the (001) Nb₄O₅ surface (space group P4₂/nmc, No. 137) (7.2 Å film) was studied in r2SCAN, where its mean nearest-neighbor separation equals 2.045 Å, its geometric slab thickness excluding atomic radii equals 6.204 Å and its smallest interatomic separation equals 1.997 Å.